| Formula | Case | Method | Remark | Stable charge state q at EF = EV (Al0.25Ga0.75N) [e] | Stable charge state at the CBM of Al0.25Ga0.75N [e] |
|---|---|---|---|---|---|
| Se atom taking the place of an N dangling-bond atom backed by two Al and one Ga, near the interface of Si3N4 deposited on polar-face Al0.25Ga0.75N | at a depth of 1.0 Å in Al0.25Ga0.75N, measured from interface 2 between its N face (000-1) and Si3N4 | r2SCAN meta-GGA | one site in one model; shallow levels aren't counted; the carrier is trapped on other atoms nearby; its depth differs with its charge | 2 | 0.00 |